First-principles data

Within DFT-PBEsol, Ba2Mg2BiSbH2 (space group P21/m) is found to have a formation energy from the elements of -0.7 eV per atom.
Sc4Hf3Zr3Co4 (space group P-1) was studied in DFT-r2SCAN, where its formation energy from the elements equals -0.2 eV per atom.
TlNiGaF6 (space group #149) was studied in DFT-PBEsol, where its formation energy from the elements equals -2.1 eV per atom.
YCuMoWO8 (space group #1) was studied in DFT-PBEsol, where its formation energy from the elements equals -2.2 eV per atom.
HfZrCN (space group #156) was studied in r²SCAN+SOC (remark: doubtful: it includes the strain energy of another functional's geometry), where its formation energy from the elements equals -1.5 eV per atom.
BaAs2P (space group #12) was studied in PET-OMat-S (machine-learned potential), where its formation energy from the elements equals -0.6 eV per atom.
ZrTaNb2 (space group #123) was studied in optB88-vdW, where its formation energy from the elements equals 0.0 eV per atom.
Sr2TiRuO6 (space group Fm-3m) was studied in DFT-r2SCAN, where its formation energy from the elements equals -2.8 eV per atom.